formula; space group; method; remark; result
Al3AsSe3; Cm; r2SCAN+rVV10; -; atomic volume 24.2 Å³/atom
MnPtAl; P63/mmc; DFT (r2SCAN); -; net magnetization 1.34 μB per atom
Co1 O8 Sb1 Sr4; Cmmm; hybrid DFT (HSE06); -; calculated bandgap 3.11 eV
Ag2 Mg3 Pt1; P-3m1; DFT (r2SCAN); -; "modulus of rigidity 34 GPa; tensile modulus 91 GPa"
Ga3 Sb3 Ti10; P-62m; DFT (r2SCAN); -; atomic volume 17.5 Å³/atom
LaRh2B2; Fddd; DFT (r2SCAN); -; net magnetization 0.00 μB per atom
H3 I1 Sr2; P-3m1; DFT (r2SCAN); -; formation energy per atom -1.01 eV per atom
Cu2 K1 S3; Cmcm; r2SCAN+rVV10; -; "density 3.58 g/cm^3; formation energy with respect to competing phases 35 meV per atom; energy of cohesion 3.63 eV per atom; density of states at the Fermi level 0.36 per eV per atom"
Sc3GeS2; Immm; DFT (r2SCAN); -; "modulus of rigidity 66 GPa; tensile modulus 160 GPa"
Hg1 Mg1 Te2; Pmn21; r2SCAN+rVV10; -; formation energy per atom -0.58 eV per atom
Na1 O6 Pt3; Cmmm; DFT (r2SCAN); -; atomic volume 11.6 Å³/atom
Ge6 N8 Sr1; Imm2; DFT (r2SCAN); -; net magnetization 0.00 μB per atom
ErCrO3; Pnma; r2SCAN+U; 4f moments left out; net magnetization 0.00 μB per atom
As1 Li1 O4 Sr1; P61; diffusion Monte Carlo on cohesion (with LDA's fixed nodes, against r2SCAN); -; DMC correction to the cohesive energy 0.02 eV per atom
InGeO3; P-31m; DFT (r2SCAN); -; net magnetization 0.00 μB per atom
La1 Si1 Te3; P21/c; HSE06, with r2SCAN's spin-orbit correction; -; calculated band gap Eg in the photovoltaic cell 1.83 eV